According to PBEsol, PbCaRuO$_4$ (I4mm) has a DOS within ~0.2 eV of E$_F$ of 0.460 states/eV per atom.